| Formula | Space group | Case | Theory | Remark | Result |
|---|---|---|---|---|---|
| ordered Hf0.5Zr0.5O2 | Pc, #7 | Si at the Hf position adjacent to W at the Hf position, polar orthorhombic phase, Hf and Zr in alternate (001) planes, charge 0, spin 1, about C1 symmetry, nucleus: Zr with 7 O at 2.11 to 2.30 Å, 3.36 Å from the atom with the most spin | DD-PBE0 on HSE06 geometries | - | Voronoi spin population of the atom 0.010 electrons |
| diamond cubic Si | Fd-3m, #227 | substitutional Bi impurity adjacent to a Si self-interstitial, charge 0, spin 1/2, about Cs symmetry, nucleus: Si with 4 Si at 2.29 to 2.45 Å and 1 Bi at 3.06 Å, part of the defect, 3.06 Å from the atom with the most spin | HSE06 | - | Voronoi spin population of the atom 0.056 electrons; net s-electron spin within the atom's projector augmented-wave sphere 0.002 electrons; p-orbital spin population in the atom's PAW sphere 0.023 electrons |
| ferroelectric orthorhombic HfO2 | - | W at the Hf position, charge -3, spin 1/2, about C1 symmetry, nucleus: Hf with 8 O at 2.03 to 2.86 Å, 3.7 Å from the atom with the most spin | PBEsol on HSE06 geometries | the electron may be partly the host's own | Voronoi spin population of the atom 0.006 electrons |
| zincblende SiC | - | Mo at the Si position, 3C polytype, charge 0, spin 1, about Td symmetry, nucleus: Si with 4 C at 1.87 to 1.89 Å, 3.12 Å from the atom with the most spin, mean of 12 alike | HSE06 | - | Voronoi spin population of the atom 0.018 electrons; net s-electron spin within the atom's projector augmented-wave sphere 0.005 electrons; p-orbital spin population in the atom's PAW sphere 0.008 electrons; d contribution to the site's PAW-sphere spin magnetisation 0.001 electrons |